Compound; Case; Theory; Remark; Breaking H–H bond length in the transition state [Å]; H–Cl distance in the transition state, forming bond [Å]; Imaginary frequency of the transition state (magnitude, rigid slab) [1/cm]; net Bader charge of the adsorbate at the transition state [e]; Zero-point energy contribution to the forward activation barrier [eV]
adsorbed H2 reacting with adsorbed Cl to give adsorbed HCl plus adsorbed H on the Al/Co-terminated (110) surface of CoAl precovered with 7.7 Cl per nm²; 0.91 nm² surface supercell; rev-vdW-DF2; DFT didn't follow the whole path; 0.76; 2.70; 349; -0.75; 0.07